Simulation summary

B2NP (P3m1, No. 156) by TPSS => electron band mass 0.41 m0
cesium aluminum manganese oxide (CsAlMnO4) (Imm2, No. 44) by PBE+U => formation enthalpy -2.33 eV per atom
Mn3Fe3Sn2 (P-6m2), +3% biaxial strain in the (0001) plane by PBE (remark: doubtful: the cell may not be fully relaxed) => average volume per atom 14.8 Å³/atom
GeInGaSe4 (I-4m2) by PBEsol => N(EF) 0.350 states/eV per atom